First-principles data

crystal	symmetry	system	method	remark	result
I4Li2Mg	C2/m, #12	-	DFT-PBEsol	without LO-TO splitting	highest zone-center phonon 324 cm⁻¹
Al2NTi6	P-3m1, #164	-	hybrid DFT (HSE06)	-	formation energy -0.71 eV per atom
Cu4PdSb	F-43m, #216	under 8 GPa pressure	DFT (r2SCAN)	-	lowest optical phonon at the zone centre (negative if imaginary) 50.72 cm⁻¹
ordered NbRhSb0.25As0.75	P-43m, #215	-	MACE-MPA-0 (machine-learned potential)	-	formation energy -0.34 eV per atom
Al4InN2P3	R3m, #160	-	PET-OMat-S (machine-learned potential)	-	volume 17.6 Å³ per atom
B3CZr4	P2/m, #10	-	DFT (r2SCAN)	-	density 5.940 g/cm³; mean distance to the nearest neighbour 2.410 Å; lattice constant a 5.286 Å; lattice constant b 3.528 Å; lattice constant c 6.136 Å; β of the conventional cell 90.09 °
Ag2GeHgSSe3	Cm, #8	+0.5% (001) biaxial strain	hybrid DFT (HSE06)	-	calculated smallest direct gap 0.744 eV
SrLaInSn	F-43m	-	DFT-PBEsol	without LO-TO splitting	highest zone-center phonon 125 cm⁻¹